Computed values

RPBE run on PdPt₄Au (space group #12), (001) facet (remark: on (001), next to Au) finished: dissociative chemisorption energy of CH₄ with fragments on neighbouring sites at the RPBE level = 1.36 eV
the study of a defect (r2SCAN+rVV10, against HSE06's band edges) run on MgTe2O5 (space group Pbcn), Sb on Mg's site finished: defect formation enthalpy at mid-gap EF under the growth conditions most favourable to the defect = 2.07 eV
r2SCAN+rVV10 run on SiPCl (space group #160) finished: sliding energy barrier = 0.67 meV Å⁻²
DFT (r2SCAN) run on ReCoAlSi (space group F-43m) finished: shear modulus μ = 107 GPa, Young modulus = 280 GPa
revTPSS run on Zr₄Ru₇As₆ (space group #229), point defect Heᵢ (remark: in a cell of 17 atoms) finished: He binding energy (one added atom) = -2.53 eV, ΔV on adding one He atom = 7.2 Å³
DFT (r2SCAN) run on CaCu₂O₄ (space group #88), (211) facet finished: IP = 5.61 eV
DFT (r2SCAN) run on NaTaN₂ (space group #166), point defect Heᵢ finished: He binding energy (one added atom) = -1.34 eV, ΔV on adding one He atom = 7.0 Å³, change in total cell magnetisation on addition of one helium atom = 0.00 μB
DFT (r2SCAN) run on Ni₂SiP (space group #62) finished: magnetization M = 0.00 Bohr magnetons per atom